First-principles data

1. V0.25Nb0.75Pt2 [Immm], random alloy: DFT-r2SCAN formation energy -0.7 eV/atom
2. Ag1−xAlx (x = 0.746) [Fm-3m, cubic], substitutionally disordered alloy: DFT-r2SCAN formation energy 0.0 eV/atom
3. (NixMg1−x)2GeO4 (x = 0.125) [Fd-3m, cubic], substitutionally disordered alloy: r²SCAN+U formation energy -2.5 eV/atom
4. CuxAg1−xAlTe2 (x = 0.5) [I-42d, tetragonal], substitutionally disordered alloy: r²SCAN+rVV10 formation energy -0.4 eV/atom
5. BiMg2O2(PO4) [Cmcm]: DFT-r2SCAN formation energy -2.5 eV/atom
6. C8H8BF2LiN2O4 [P21/m, monoclinic]: r²SCAN+rVV10 formation energy -0.8 eV/atom
7. MgxNi1−xS (x = 0.875) [Fm-3m, cubic], substitutionally disordered alloy: DFT-r2SCAN formation energy -1.5 eV/atom
8. Sr6CaSn(BO3)6 [R-3, rhombohedral]: DFT-r2SCAN formation energy -3.0 eV/atom
9. LiSr2ReN4 [P21/m, monoclinic]: DFT-r2SCAN formation energy -1.0 eV/atom
10. NixRu1−xAl (x = 0.233) [Pm-3m, cubic], substitutionally disordered alloy: DFT-r2SCAN formation energy -0.7 eV/atom
11. LaCuxGa1−xO3 (x = 0.625) [R-3c, rhombohedral], substitutionally disordered alloy: DFT-r2SCAN formation energy -2.5 eV/atom
12. GeV4Se8 [I-4m2]: DFT-r2SCAN formation energy -0.8 eV/atom
13. Mg2NiO3 [C2/m]: r²SCAN+U formation energy -2.4 eV/atom
14. Te(O1−xSx)2 (x = 0.0625) [P41212, tetragonal], substitutionally disordered alloy: DFT-r2SCAN formation energy -1.0 eV/atom
15. TixSn1−xS2 (x = 0.5) [Fd-3m, cubic], substitutionally disordered alloy: DFT-r2SCAN formation energy -0.9 eV/atom
16. Ni2P [P-62m]: DFT-r2SCAN formation energy -0.5 eV/atom [observed: formation enthalpy = -44 kcal/mol (298 K)]
17. In3Te3Se [R-3m, rhombohedral], substitutionally disordered alloy: r²SCAN+rVV10 formation energy -0.5 eV/atom
18. Fe7(PO4)6 [P-1, triclinic]: r²SCAN+U formation energy -2.2 eV/atom
19. Al1.75As0.25O3 [R-3c], random alloy: DFT-r2SCAN formation energy -2.9 eV/atom
20. Ce3IBr7 [P3m1, trigonal]: r²SCAN+rVV10 formation energy -2.0 eV/atom
21. InxGa1−xP (x = 0.892) [F-43m, cubic], substitutionally disordered alloy: r²SCAN+rVV10 formation energy -0.4 eV/atom
22. Y6W0.75Te0.25O12 [R-3, rhombohedral], substitutionally disordered alloy: DFT-r2SCAN formation energy -3.6 eV/atom
23. PtAu [P-3m1, trigonal]: DFT-r2SCAN formation energy 0.1 eV/atom
24. CdS1−xTex (x = 0.375) [P63mc, hexagonal], substitutionally disordered alloy: r²SCAN+rVV10 formation energy -0.7 eV/atom
25. CdInSbTe [R3m, rhombohedral]: r²SCAN+rVV10 formation energy -0.3 eV/atom
26. sulvanite Cu3NbTe4 [P-43m, cubic]: r²SCAN+rVV10 formation energy -0.3 eV/atom
27. ZrSiS0.25Se0.75 [P4/nmm], random alloy: DFT-r2SCAN formation energy -1.2 eV/atom
28. SrZrxSn1−xO3 (x = 0.5) [Pnma, orthorhombic], substitutionally disordered alloy: DFT-r2SCAN formation energy -3.0 eV/atom
29. InAl2P3 [Cc, monoclinic]: DFT-r2SCAN formation energy -0.6 eV/atom
30. GdVxAl1−xO3 (x = 0.25) [Pnma, orthorhombic], substitutionally disordered alloy: r²SCAN+U formation energy -3.5 eV/atom
31. GeSb4S7 [P21/m]: r²SCAN+rVV10 formation energy -0.3 eV/atom
32. Rb2Mo2O5(C2O4)2·2H2O [P21/c, monoclinic]: r²SCAN+U+rVV10 formation energy -1.6 eV/atom